First-principles data

Within PET-MAD-S 1.6 (machine-learned potential), löllingite-type As₂Ru ((001) in-plane biaxial strain of +2%, no out-of-plane cell relaxation) is found to have an energy relative to the unstrained cell of 16.62 meV/atom and a mean in-plane stress, positive in tension of 7.552 GPa. Within PET-MAD-S 1.6 (machine-learned potential), rock-salt PbSe in Fm-3m (-3% uniaxial strain along [001], other dimensions held) is found to have an energy relative to the unstrained cell of 10.73 meV/atom and a uniaxial stress, positive in tension of -4.084 GPa. RbYS2 in R-3m (+1.6% biaxial strain in the (0001) plane, other dimensions held) was studied in PBEsol, where its energy relative to the unstrained cell equals 4.638 meV/atom and its mean in-plane stress, positive in tension equals 1.730 GPa. Within PET-OMat-S (machine-learned potential), gahnite (Al₂O₄Zn) (+2.4% uniaxial strain parallel to [001]) is found to have an energy relative to the unstrained cell of 3.161 meV/atom and a uniaxial stress, positive in tension of 4.211 GPa. Within PBE, GeMgN₂ in R3m, No. 160 ((0001) plane strained biaxially by +1.2%) is found to have an energy relative to the unstrained cell of 3.099 meV/atom and a mean in-plane stress, positive in tension of 3.549 GPa. Within optB88-vdW, cristobalite-type BPO4 in I-4 (+3% biaxial strain in the (100) plane) is found to have an energy relative to the unstrained cell of 11.99 meV/atom and a mean in-plane stress, positive in tension of 6.057 GPa. gamma-AlTi in P4/mmm, No. 123 ((001) in-plane biaxial strain of +3%, no out-of-plane cell relaxation) was studied in PET-OMAD-S (machine-learned potential), where its energy relative to the unstrained cell equals 19.48 meV/atom and its mean in-plane stress, positive in tension equals 6.242 GPa. Sb₂SrZn₂ in P3̄m1, No. 164 ((0001) plane strained biaxially by +3%) was studied in PBE, where its energy relative to the unstrained cell equals 12.78 meV/atom and its mean in-plane stress, positive in tension equals 2.350 GPa. cubic O₃Re ((111) plane strained biaxially by -1%) was studied in SevenNet-0 (machine-learned potential), where its energy relative to the unstrained cell equals 2.668 meV/atom and its mean in-plane stress, positive in tension equals -3.145 GPa. Within GFN1-xTB (tight binding), CuAu-ordered Ga₀.₅Al₀.₅As (-3.6% uniaxial deformation along [001], cell otherwise fixed) is found to have an energy relative to the unstrained cell of 8.143 meV/atom and a uniaxial stress, positive in tension of -3.228 GPa. N₂NaTa in R3̄m, No. 166 ((112̄0) plane strained biaxially by -1.6%) was studied in PET-OMAD-S (machine-learned potential), where its energy relative to the unstrained cell equals 6.136 meV/atom and its mean in-plane stress, positive in tension equals -5.284 GPa. Within PBEsol, zinc-blende InP in F4̄3m, No. 216 ((001) plane strained biaxially by -0.75%) is found to have an energy relative to the unstrained cell of 0.820 meV/atom and a mean in-plane stress, positive in tension of -0.680 GPa.